Q: What does PBEsol give for orthorhombic PtPbSe (space group #29) (remark: without LO-TO splitting)?
A: The maximum zone-center phonon frequency (no LO-TO splitting) is 207 1/cm.

Q: What does PBEsol give for MoRuGe (space group P-6m2) (remark: without LO-TO splitting)?
A: The maximum zone-center phonon frequency (no LO-TO splitting) is 294 1/cm.